First-principles data

## TbS2 (space group No. 129)
DFT-PBEsol results
f-electron excitation energy to the unoccupied bands in the Hubbard-I approximation: 3.6 eV

## Si5O(PO4)6 (space group No. 148)
r2SCAN+rVV10 results
compression modulus: 89 GPa

## Ca2BiO4 (space group No. 55)
r2SCAN+rVV10 results
theoretical density: 5.92 g/cm^3
crystal binding energy relative to isolated atoms: 5.02 eV/atom
D(E_F): 0.31 per eV per atom

## Co3S8 (space group No. 148)
DFT-r2SCAN results
compression modulus: 101 GPa